First-principles data

At the GGA-PBEsol level, triclinic Co2FeNi2 [P-1] shows a lattice constant a of 2.455 Å, a lattice constant b of 4.248 Å, a lattice constant c of 5.525 Å, a density of 9.181 g/cm³, a mean distance to the nearest neighbour of 2.448 Å and a mean distance from Ni to its 12 nearest neighbours of 2.461 Å. In experiments on CdV2O6 (C2/m), the density is 4280 kg/m³. At the HSE06 hybrid DFT level, orthorhombic cadmium metavanadate [Amm2] shows a lattice constant a of 5.173 Å, a lattice constant b of 5.888 Å, a lattice constant c of 10.19 Å, a density of 3.321 g/cm³, a mean distance to the nearest neighbour of 1.770 Å and a mean distance from V to its nearest neighbour of 1.595 Å. At the HSE06 hybrid DFT level, AgLaCdF6 [P-6] shows a lattice constant a of 6.198 Å, a lattice constant c of 3.757 Å, a density of 6.286 g/cm³, a mean distance to the nearest neighbour of 2.379 Å and a mean distance from Ag to its 3 nearest neighbours of 2.350 Å. According to r2SCAN meta-GGA, Lu substituting for Y (next to 6 Zn) in YZnSn [P63/mmc] (1 in 12) has a lattice constant a of 4.447 Å, a lattice constant c of 16.15 Å, a mean distance from the doped site to its 6 nearest neighbours of 2.908 Å and a change in volume per atom of -0.440 %. According to r2SCAN meta-GGA, Ag substituting for Mg in MgIn2O4 [Imma] (1 in 4) has a lattice constant a of 6.247 Å, a lattice constant b of 6.388 Å, a lattice constant c of 8.990 Å, a mean distance from the doped site to its 6 nearest neighbours of 2.294 Å and a change in volume per atom of 2.213 %. At the r2SCAN meta-GGA level, tetragonal P2Rh5SnY [P4/mmm] shows a lattice constant a of 4.014 Å and a lattice constant c of 8.596 Å. According to r²SCAN+D3(BJ), antimony substituting for sulfur (site 2 of 4) in hexagonal ordered TaW0.5Mo0.5S4 [P-6m2] (12.5% Sb-doped) has a lattice constant a of 3.248 Å, a lattice constant c of 25.26 Å, a mean distance from the doped site to its 3 nearest neighbours of 2.892 Å and a change in volume per atom of 2.906 %. According to r2SCAN meta-GGA, tetragonal Co2Ge2PdPt [P4mm] has a lattice constant a of 3.621 Å and a lattice constant c of 6.228 Å. At the r2SCAN meta-GGA level, arsenic substituting for selenium (site 1 of 2) in monoclinic ordered Mg0.125Cd0.875Se0.375Te0.625 [Cm] (1/6 substitution) shows a lattice constant a of 14.83 Å, a lattice constant b of 8.920 Å, a lattice constant c of 7.823 Å, a mean distance from the doped site to its 4 nearest neighbours of 2.602 Å and a change in volume per atom of -0.285 %. At the GGA-PBEsol level, Cu substituting for Ni (next to 3 Co, 2 Fe and 7 Ni) in FeCo7Ni4 [Cm] (1 in 12) shows a lattice constant a of 12.79 Å, a lattice constant b of 2.455 Å, a lattice constant c of 8.022 Å, a mean distance from the doped site to its 12 nearest neighbours of 2.475 Å and a change in volume per atom of 0.230 %. According to r2SCAN meta-GGA, tin substituting for indium in hexagonal C2Hf4InMg [P-6m2] (1/4 substitution) has a lattice constant a of 3.298 Å, a lattice constant c of 15.19 Å, a mean distance from the doped site to its 12 nearest neighbours of 3.211 Å and a change in volume per atom of -0.172 %. At the r2SCAN meta-GGA level, zinc substituting for cobalt in cubic Co4NbSc [F-43m] (1/16 substitution) shows a lattice constant a of 6.747 Å, a mean distance from the doped site to its 6 nearest neighbours of 2.423 Å and a change in volume per atom of 1.314 %.